Calculations on a neutral vacancy on the tungsten sublattice in cubic intermetallic TaW₂Mo [#225] (cell size N_atoms = 32) with AM05 yield a density of states within about 0.4 eV of the Fermi level of 0.573 states/eV per atom.